## Nb2Ni2Zn3 in C2/m, +2% uniaxial strain along [010]
SevenNet-l3i5 (machine-learned potential) results
energy relative to the unstrained cell: 1.331 meV/atom
uniaxial stress, positive in tension: 1.565 GPa

## Nb2MoO8 in Cmm2, +3% biaxial strain in the (001) plane
PBEsol results
remark: doubtful: two programs disagree under PBEsol
energy relative to the unstrained cell: 35.30 meV/atom

## Co5Ti in Cm, +0.75% (010) biaxial strain
EAM (force field) results
energy relative to the unstrained cell: 0.647 meV/atom
mean in-plane stress, positive in tension: 1.203 GPa

## Rh5NiMo4Mg2 in I4/mmm, +2% (001) biaxial strain
PBEsol results
remark: doubtful
energy relative to the unstrained cell: 11.62 meV/atom

## Sn5SiGe6 in P3m1, -2% (0001) biaxial strain
GFN1-xTB (tight binding) results
energy relative to the unstrained cell: 7.959 meV/atom
mean in-plane stress, positive in tension: -2.230 GPa

## GaAlCo6 in P4/mmm, +1.5% (110) biaxial strain
PBEsol results
remark: doubtful
energy relative to the unstrained cell: 3.995 meV/atom

## Pb7SnSe4Te4 in Pm, -2.4% (010) biaxial strain
r2SCAN+rVV10 results
energy relative to the unstrained cell: 10.49 meV/atom
mean in-plane stress, positive in tension: -2.343 GPa

## Cd4HgZnTe6 in P3m1, +2% uniaxial strain along [0001]
r2SCAN results
energy relative to the unstrained cell: 2.454 meV/atom
uniaxial stress, positive in tension: 1.212 GPa

## Mo3TiN4 in P2/m, biaxially strained by +4.5% in the (001) plane, cell otherwise fixed
PET-MAD-S 1.6 (machine-learned potential) results
energy relative to the unstrained cell: 68.31 meV/atom
mean in-plane stress, positive in tension: 23.09 GPa

## alpha-AlAgO2, -2.4% strain applied along the [1-100] axis
r2SCAN results
energy relative to the unstrained cell: 6.187 meV/atom
uniaxial stress, positive in tension: -7.386 GPa

## Al4Ag in R-3m, -2.4% strain applied along the [1-100] axis
EAM (force field) results
energy relative to the unstrained cell: 2.763 meV/atom
uniaxial stress, positive in tension: -2.285 GPa

## beta-PbO2 in P42/mnm, +1% (110) biaxial strain
MACE-MPA-0 (machine-learned potential) results
energy relative to the unstrained cell: 2.631 meV/atom
mean in-plane stress, positive in tension: 2.761 GPa

## In4Te2SeS in R3m, +0.75% (0001) biaxial strain
rVV10 results
energy relative to the unstrained cell: 0.650 meV/atom
mean in-plane stress, positive in tension: 0.418 GPa

## Pt5SSe8Te in P3m1, -1% (0001) biaxial strain
r2SCAN+D3(BJ) results
energy relative to the unstrained cell: 2.065 meV/atom
mean in-plane stress, positive in tension: -1.717 GPa

## cotunnite-type CdF2, +2% (010) biaxial strain
PBEsol results
energy relative to the unstrained cell: 4.118 meV/atom
mean in-plane stress, positive in tension: 2.729 GPa

## Al11Cr4 in P-1, +3.6% strain applied along the [100] axis
MACE-MPA-0 (machine-learned potential) results
energy relative to the unstrained cell: 9.966 meV/atom
uniaxial stress, positive in tension: 5.904 GPa

## AlNi3U2 in P63/mmc, uniaxial [11-20] strain of +2.4%, laterally clamped
r2SCAN results
remark: doubtful
energy relative to the unstrained cell: 5.204 meV/atom
uniaxial stress, positive in tension: 4.484 GPa

## CoMnGe in P63/mmc, -2.25% strain applied along the [11-20] axis
MACE-MPA-0 (machine-learned potential) results
energy relative to the unstrained cell: 4.805 meV/atom
uniaxial stress, positive in tension: -5.378 GPa

## Hg2Cd3S5 in Imm2, +0.75% (001) biaxial strain
Stillinger-Weber (force field) results
energy relative to the unstrained cell: 0.949 meV/atom
mean in-plane stress, positive in tension: 0.791 GPa

## CaGa4O7 in C2/c, +1.5% uniaxial strain along [010], other dimensions held
PBEsol results
energy relative to the unstrained cell: 1.414 meV/atom
uniaxial stress, positive in tension: 2.578 GPa

## Al3Zr5 in I4/mcm, -1.5% strain applied along the [001] axis
r2SCAN results
energy relative to the unstrained cell: 2.385 meV/atom
uniaxial stress, positive in tension: -2.334 GPa

## Zn2CdMgO4 in R3m, -1% strain applied along the [0001] axis
r2SCAN results
energy relative to the unstrained cell: 0.753 meV/atom
uniaxial stress, positive in tension: -1.805 GPa

## Lu2C2N4O in C2/c, -0.5% (001) biaxial strain
PET-OMAD-S (machine-learned potential) results
energy relative to the unstrained cell: 0.303 meV/atom
mean in-plane stress, positive in tension: -0.888 GPa

## Pt3O4 in Pm-3n, uniaxial [001] strain of -1.5%, laterally clamped
r2SCAN results
energy relative to the unstrained cell: 3.378 meV/atom
uniaxial stress, positive in tension: -5.401 GPa

## Co4HfSc3 in Pmmm, +1.5% (001) biaxial strain
MACE-MPA-0 (machine-learned potential) results
energy relative to the unstrained cell: 4.519 meV/atom
mean in-plane stress, positive in tension: 3.072 GPa

## MoRu6 in C2/m, -2.4% biaxial strain in the (001) plane
GFN1-xTB (tight binding) results
energy relative to the unstrained cell: 16.63 meV/atom
mean in-plane stress, positive in tension: -8.109 GPa

## CdI2-type SiS2, [0001], [11-20] shear strain component = +2.25%
vdW-DF2 results
energy relative to the unstrained cell: 0.231 meV/atom
shear stress: 0.164 GPa

## Ni5Pd4CoFe in Cm, -1.5% (001) biaxial strain
EAM (force field) results
energy relative to the unstrained cell: 3.679 meV/atom
mean in-plane stress, positive in tension: -3.184 GPa

## Cu3NiPt4 in P4/mmm, +3% strain applied along the [100] axis
PET-OMat-S (machine-learned potential) results
energy relative to the unstrained cell: 4.792 meV/atom
uniaxial stress, positive in tension: 3.836 GPa

## delafossite CuScO2 in R-3m, +4.5% (0001) biaxial strain
rigid-ion Morse (force field) results
energy relative to the unstrained cell: 38.67 meV/atom
mean in-plane stress, positive in tension: 9.918 GPa

## wurtzite-derived Mg2PN3, +1.2% strain applied along the [010] axis
r2SCAN results
energy relative to the unstrained cell: 1.020 meV/atom
uniaxial stress, positive in tension: 2.683 GPa

## HgCd5S3TeSe2 in Cm, -2.4% (001) biaxial strain
SevenNet-0 (machine-learned potential) results
energy relative to the unstrained cell: 5.598 meV/atom
mean in-plane stress, positive in tension: -1.306 GPa